r²SCAN run on amorphous In-Zn-O with In:Zn = 1:1, In atom (neighbours O at 2.14, 2.16, 2.19, 2.30, 2.37 and 2.40 Å; nearest metal Zn at 3.27 Å; 4.62 Å from the defect) at an O vacancy (charge +1; the missing O was bonded to 2 In and 1 Zn; nearest metals In at 1.9 Å, In at 2.0 Å, Zn at 2.1 Å, Zn at 3.4 Å and Zn at 3.4 Å) (remark: not checked against measurements; a learned potential made the glass; it may ionize in a larger cell; this method's Ga and In couplings were 30 to 70% too small in two measured radicals; the isotropic part lacks core polarization; this form is never the stable one in HSE06) finished: isotropic ¹¹⁵In hyperfine coupling = 95.5 MHz, principal ¹¹⁵In hyperfine value (smallest in size) = 94.7 MHz, principal ¹¹⁵In hyperfine value (middle in size) = 94.8 MHz, principal ¹¹⁵In hyperfine value (largest in size) = 97.1 MHz
r²SCAN run on glassy InGaZnO4, In atom (neighbours O at 2.12, 2.15, 2.17, 2.17 and 2.31 Å; nearest metal Zn at 3.09 Å; 4.99 Å from the defect) at an O vacancy (charge +1; the missing O was bonded to 2 In and 1 Ga; nearest metals Ga at 1.9 Å, In at 2.1 Å, In at 3.0 Å, Ga at 3.7 Å and Ga at 3.7 Å) (remark: not checked against measurements; a learned potential made the glass; it may ionize in a larger cell; this method's Ga and In couplings were 30 to 70% too small in two measured radicals; the isotropic part lacks core polarization; this form is never the stable one in HSE06) finished: isotropic ¹¹⁵In hyperfine coupling = 228 MHz, principal ¹¹⁵In hyperfine value (smallest in size) = 226 MHz, principal ¹¹⁵In hyperfine value (middle in size) = 226 MHz, principal ¹¹⁵In hyperfine value (largest in size) = 232 MHz
HSE06 on r2SCAN geometries run on amorphous In-Zn-O with In:Zn = 1:3, In atom (neighbours O at 2.10, 2.15, 2.15, 2.16 and 2.22 Å; nearest metal Zn at 2.99 Å; 4.89 Å from the defect) at an O vacancy (charge +1; the missing O was bonded to 1 In and 3 Zn; nearest metals Zn at 2.0 Å, Zn at 2.2 Å, In at 2.4 Å, Zn at 2.8 Å and Zn at 3.4 Å) (remark: not checked against measurements; a learned potential made the glass; it may ionize in a larger cell; this method's Ga and In couplings were 30 to 70% too small in two measured radicals; the isotropic part lacks core polarization; this form is never the stable one in HSE06) finished: isotropic ¹¹⁵In hyperfine coupling = 66.9 MHz, principal ¹¹⁵In hyperfine value (smallest in size) = 66.5 MHz, principal ¹¹⁵In hyperfine value (middle in size) = 66.8 MHz, principal ¹¹⁵In hyperfine value (largest in size) = 67.3 MHz
LAK on r2SCAN geometries run on amorphous In2O3, In atom (neighbours O at 2.16, 2.16, 2.17 and 2.17 Å; nearest metal In at 3.14 Å; 1.96 Å from the defect) with the most spin in its sphere at an O vacancy (charge +1; the missing O was bonded to 3 In; nearest metals In at 2.0 Å, In at 2.1 Å, In at 2.5 Å, In at 3.4 Å and In at 3.7 Å) (remark: not checked against measurements; a learned potential made the glass; the isotropic part lacks core polarization; this form is never the stable one in HSE06) finished: isotropic ¹¹⁵In hyperfine coupling = 1889 MHz, principal ¹¹⁵In hyperfine value (smallest in size) = 1817 MHz, principal ¹¹⁵In hyperfine value (middle in size) = 1819 MHz, principal ¹¹⁵In hyperfine value (largest in size) = 2030 MHz
LAK on r2SCAN geometries run on amorphous In-Zn-O with In:Zn = 5:1, In atom (neighbours O at 2.07, 2.11, 2.11, 2.18, 2.40 and 2.44 Å; nearest metal In at 3.12 Å; 4.98 Å from the defect) at an O vacancy holding one H (charge 0; as H on metal; the missing O was bonded to 3 In and 1 Zn; nearest metals Zn at 2.1 Å, In at 2.1 Å, In at 2.2 Å, In at 2.4 Å and In at 3.4 Å) (remark: not checked against measurements; a learned potential made the glass; it may ionize in a larger cell; the isotropic part lacks core polarization; this form is never the stable one in HSE06) finished: isotropic ¹¹⁵In hyperfine coupling = 53.5 MHz, principal ¹¹⁵In hyperfine value (smallest in size) = 52.1 MHz, principal ¹¹⁵In hyperfine value (middle in size) = 52.3 MHz, principal ¹¹⁵In hyperfine value (largest in size) = 56.2 MHz
LAK on r2SCAN geometries run on amorphous In-Zn-O with In:Zn = 1:2, In atom (neighbours O at 2.09, 2.09, 2.09, 2.16 and 2.29 Å; nearest metal In at 3.22 Å; 3.16 Å from the defect) at an O vacancy holding one H (charge 0; as H on metal; the missing O was bonded to 1 In and 2 Zn; nearest metals Zn at 1.8 Å, Zn at 2.0 Å, In at 2.1 Å, In at 3.2 Å and Zn at 3.3 Å) (remark: not checked against measurements; a learned potential made the glass; it may ionize in a larger cell; the isotropic part lacks core polarization; this form is never the stable one in HSE06) finished: isotropic ¹¹⁵In hyperfine coupling = 123 MHz, principal ¹¹⁵In hyperfine value (smallest in size) = 120 MHz, principal ¹¹⁵In hyperfine value (middle in size) = 120 MHz, principal ¹¹⁵In hyperfine value (largest in size) = 129 MHz
r²SCAN run on amorphous multicomponent oxide with In, Ga and Zn cations in a mole ratio of 3:1:1, In atom (neighbours O at 2.08, 2.11, 2.13 and 2.16 Å; nearest metal Zn at 3.13 Å; 2.22 Å from the defect) with the most spin in its sphere at an O vacancy (charge +1; the missing O was bonded to 3 In and 1 Ga; nearest metals Ga at 1.7 Å, In at 2.2 Å, In at 2.5 Å, In at 2.9 Å and In at 3.4 Å) (remark: not checked against measurements; a learned potential made the glass; this method's Ga and In couplings were 30 to 70% too small in two measured radicals; the isotropic part lacks core polarization; this form is never the stable one in HSE06) finished: isotropic ¹¹⁵In hyperfine coupling = 1911 MHz, principal ¹¹⁵In hyperfine value (smallest in size) = 1847 MHz, principal ¹¹⁵In hyperfine value (middle in size) = 1851 MHz, principal ¹¹⁵In hyperfine value (largest in size) = 2034 MHz
r²SCAN run on amorphous In-Ga-O with In:Ga = 1:5, In atom (neighbours O at 2.08, 2.08, 2.09, 2.17 and 2.19 Å; nearest metal Ga at 3.23 Å; 5.86 Å from the defect) at an O vacancy holding one H (charge 0; as H on metal; the missing O was bonded to 1 In and 2 Ga; nearest metals Ga at 1.8 Å, In at 2.1 Å, Ga at 2.7 Å, Ga at 3.5 Å and Ga at 3.6 Å) (remark: not checked against measurements; a learned potential made the glass; it may ionize in a larger cell; this method's Ga and In couplings were 30 to 70% too small in two measured radicals; the isotropic part lacks core polarization; this form is never the stable one in HSE06) finished: isotropic ¹¹⁵In hyperfine coupling = 207 MHz, principal ¹¹⁵In hyperfine value (smallest in size) = 206 MHz, principal ¹¹⁵In hyperfine value (middle in size) = 206 MHz, principal ¹¹⁵In hyperfine value (largest in size) = 209 MHz
LAK on r2SCAN geometries run on amorphous multicomponent oxide with In, Ga and Zn cations in a mole ratio of 3:2:1, In atom (neighbours O at 2.08, 2.14, 2.16, 2.16 and 2.25 Å; nearest metal Zn at 3.07 Å; 4.17 Å from the defect) at an O vacancy holding one H (charge 0; as H on metal; the missing O was bonded to 1 In, 1 Ga and 1 Zn; nearest metals Zn at 1.9 Å, Ga at 1.9 Å, In at 2.2 Å, Ga at 3.3 Å and Ga at 3.8 Å) (remark: not checked against measurements; a learned potential made the glass; the isotropic part lacks core polarization; this form is never the stable one in HSE06) finished: isotropic ¹¹⁵In hyperfine coupling = 112 MHz, principal ¹¹⁵In hyperfine value (smallest in size) = 108 MHz, principal ¹¹⁵In hyperfine value (middle in size) = 109 MHz, principal ¹¹⁵In hyperfine value (largest in size) = 119 MHz
HSE06 on r2SCAN geometries run on amorphous In-Ga-Zn oxide (In:Ga:Zn = 2:1:3), In atom (neighbours O at 2.08, 2.13, 2.13, 2.15 and 2.33 Å; nearest metal Zn at 2.99 Å; 5.32 Å from the defect) at an O vacancy (charge +1; the missing O was bonded to 2 In, 1 Ga and 1 Zn; nearest metals In at 1.9 Å, Zn at 2.2 Å, Ga at 2.3 Å, In at 2.8 Å and Zn at 3.7 Å) (remark: not checked against measurements; a learned potential made the glass; this method's Ga and In couplings were 30 to 70% too small in two measured radicals; the isotropic part lacks core polarization; this form is never the stable one in HSE06) finished: isotropic ¹¹⁵In hyperfine coupling = 45.6 MHz, principal ¹¹⁵In hyperfine value (smallest in size) = 44.5 MHz, principal ¹¹⁵In hyperfine value (middle in size) = 44.6 MHz, principal ¹¹⁵In hyperfine value (largest in size) = 47.9 MHz
LAK on r2SCAN geometries run on amorphous multicomponent oxide with In, Ga and Zn cations in a mole ratio of 1:3:6, In atom (neighbours O at 2.17, 2.17, 2.18, 2.19, 2.25 and 2.25 Å; nearest metal Zn at 2.98 Å; 4.71 Å from the defect) at an O vacancy (charge +1; the missing O was bonded to 4 Zn; nearest metals Zn at 1.9 Å, Zn at 2.0 Å, Zn at 2.3 Å, Zn at 2.5 Å and Zn at 2.6 Å) (remark: not checked against measurements; a learned potential made the glass; it may ionize in a larger cell; the isotropic part lacks core polarization; this form is never the stable one in HSE06) finished: isotropic ¹¹⁵In hyperfine coupling = 101 MHz, principal ¹¹⁵In hyperfine value (smallest in size) = 100 MHz, principal ¹¹⁵In hyperfine value (middle in size) = 101 MHz, principal ¹¹⁵In hyperfine value (largest in size) = 102 MHz
LAK on r2SCAN geometries run on amorphous multicomponent oxide with In, Ga and Zn cations in a mole ratio of 3:1:2, In atom (neighbours O at 2.08, 2.09, 2.12, 2.19 and 2.33 Å; nearest metal Ga at 3.15 Å; 2.22 Å from the defect) at an O vacancy (charge +1; the missing O was bonded to 4 In; nearest metals In at 1.9 Å, In at 2.2 Å, In at 2.3 Å, In at 2.4 Å and Ga at 3.4 Å) (remark: not checked against measurements; a learned potential made the glass; it may ionize in a larger cell; the isotropic part lacks core polarization) finished: isotropic ¹¹⁵In hyperfine coupling = 62.0 MHz, principal ¹¹⁵In hyperfine value (smallest in size) = 55.0 MHz, principal ¹¹⁵In hyperfine value (middle in size) = 59.0 MHz, principal ¹¹⁵In hyperfine value (largest in size) = 71.0 MHz
LAK on r2SCAN geometries run on amorphous In-Ga-O with In:Ga = 1:2, In atom (neighbours O at 2.08, 2.09, 2.14, 2.17, 2.21 and 2.34 Å; nearest metal Ga at 2.85 Å; 5.03 Å from the defect) at an O vacancy (charge +1; the missing O was bonded to 1 In and 3 Ga; nearest metals Ga at 1.8 Å, Ga at 1.8 Å, Ga at 2.3 Å, In at 2.8 Å and Ga at 3.1 Å) (remark: not checked against measurements; a learned potential made the glass; the isotropic part lacks core polarization; this form is never the stable one in HSE06) finished: isotropic ¹¹⁵In hyperfine coupling = 98.0 MHz, principal ¹¹⁵In hyperfine value (smallest in size) = 96.0 MHz, principal ¹¹⁵In hyperfine value (middle in size) = 96.0 MHz, principal ¹¹⁵In hyperfine value (largest in size) = 102 MHz
LAK on r2SCAN geometries run on amorphous multicomponent oxide with In, Ga and Zn cations in a mole ratio of 1:3:2, In atom (neighbours O at 2.11, 2.15, 2.15, 2.19 and 2.25 Å; H at 2.17 Å; nearest metal Ga at 2.99 Å; 2.17 Å from the defect) at interstitial H (charge 0; as H on metal; nearest metals Zn at 1.9 Å, In at 2.2 Å, Ga at 2.2 Å, Ga at 3.1 Å and Ga at 3.3 Å) (remark: a learned potential made the glass; the structure isn't a minimum in HSE06; the isotropic part lacks core polarization; this form is never the stable one in HSE06) finished: isotropic ¹¹⁵In hyperfine coupling = -194 MHz, principal ¹¹⁵In hyperfine value (smallest in size) = -188 MHz, principal ¹¹⁵In hyperfine value (middle in size) = -193 MHz, principal ¹¹⁵In hyperfine value (largest in size) = -200 MHz
r²SCAN run on amorphous In-Ga-O with In:Ga = 1:1, In atom (neighbours O at 2.10, 2.12, 2.18, 2.24, 2.26 and 2.44 Å; nearest metal Ga at 3.06 Å; 4.8 Å from the defect) at an O vacancy holding one H (charge 0; as H on metal; the missing O was bonded to 1 In and 2 Ga; nearest metals In at 1.6 Å, Ga at 2.0 Å, Ga at 2.7 Å, Ga at 3.5 Å and In at 3.7 Å) (remark: not checked against measurements; a learned potential made the glass; this method's Ga and In couplings were 30 to 70% too small in two measured radicals; the isotropic part lacks core polarization; this form is never the stable one in HSE06) finished: isotropic ¹¹⁵In hyperfine coupling = 45.7 MHz, principal ¹¹⁵In hyperfine value (smallest in size) = 43.1 MHz, principal ¹¹⁵In hyperfine value (middle in size) = 43.9 MHz, principal ¹¹⁵In hyperfine value (largest in size) = 50.3 MHz
LAK on r2SCAN geometries run on amorphous multicomponent oxide with In, Ga and Zn cations in a mole ratio of 2:3:1, In atom (neighbours O at 2.11, 2.12, 2.14, 2.21, 2.31 and 2.40 Å; nearest metal Ga at 2.94 Å; 2.97 Å from the defect) at interstitial H (charge 0; as H on metal; nearest metals Zn at 1.9 Å, Zn at 1.9 Å, In at 2.8 Å, In at 3.0 Å and Ga at 3.2 Å) (remark: a learned potential made the glass; the isotropic part lacks core polarization; this form is never the stable one in HSE06) finished: isotropic ¹¹⁵In hyperfine coupling = -37.1 MHz, principal ¹¹⁵In hyperfine value (smallest in size) = -36.0 MHz, principal ¹¹⁵In hyperfine value (middle in size) = -37.5 MHz, principal ¹¹⁵In hyperfine value (largest in size) = -37.9 MHz
LAK on r2SCAN geometries run on amorphous multicomponent oxide with In, Ga and Zn cations in a mole ratio of 1:1:4, In atom (neighbours O at 2.05, 2.10, 2.15, 2.18 and 2.26 Å; nearest metal Zn at 3.06 Å; 5.45 Å from the defect) at an O vacancy (charge +1; the missing O was bonded to 3 Zn; nearest metals Zn at 1.9 Å, Zn at 1.9 Å, Zn at 2.5 Å, Zn at 3.0 Å and Zn at 3.0 Å) (remark: not checked against measurements; a learned potential made the glass; it may ionize in a larger cell; the isotropic part lacks core polarization; this form is never the stable one in HSE06) finished: isotropic ¹¹⁵In hyperfine coupling = 129 MHz, principal ¹¹⁵In hyperfine value (smallest in size) = 127 MHz, principal ¹¹⁵In hyperfine value (middle in size) = 127 MHz, principal ¹¹⁵In hyperfine value (largest in size) = 133 MHz
HSE06 on r2SCAN geometries run on amorphous In-Ga-Zn oxide (In:Ga:Zn = 4:2:3), In atom (neighbours O at 2.06, 2.16, 2.20, 2.22 and 2.34 Å; nearest metal Ga at 2.97 Å; 2.31 Å from the defect) at an O vacancy (charge +1; the missing O was bonded to 2 In and 2 Zn; nearest metals In at 1.9 Å, Zn at 2.2 Å, In at 2.3 Å, Zn at 2.6 Å and In at 3.4 Å) (remark: not checked against measurements; a learned potential made the glass; this method's Ga and In couplings were 30 to 70% too small in two measured radicals; the isotropic part lacks core polarization; this form is never the stable one in HSE06) finished: isotropic ¹¹⁵In hyperfine coupling = 1200 MHz, principal ¹¹⁵In hyperfine value (smallest in size) = 1152 MHz, principal ¹¹⁵In hyperfine value (middle in size) = 1153 MHz, principal ¹¹⁵In hyperfine value (largest in size) = 1296 MHz
HSE06 on r2SCAN geometries run on amorphous multicomponent oxide with In, Ga and Zn cations in a mole ratio of 1:2:1, In atom (neighbours O at 2.06, 2.11, 2.21, 2.22, 2.26 and 2.42 Å; nearest metal Ga at 3.09 Å; 4.48 Å from the defect) at an O vacancy (charge +1; the missing O was bonded to 1 In and 2 Ga; nearest metals Ga at 1.7 Å, In at 1.8 Å, Ga at 2.8 Å, Zn at 3.3 Å and Ga at 3.4 Å) (remark: not checked against measurements; a learned potential made the glass; this method's Ga and In couplings were 30 to 70% too small in two measured radicals; the isotropic part lacks core polarization; this form is never the stable one in HSE06) finished: isotropic ¹¹⁵In hyperfine coupling = 33.9 MHz, principal ¹¹⁵In hyperfine value (smallest in size) = 33.2 MHz, principal ¹¹⁵In hyperfine value (middle in size) = 33.6 MHz, principal ¹¹⁵In hyperfine value (largest in size) = 34.8 MHz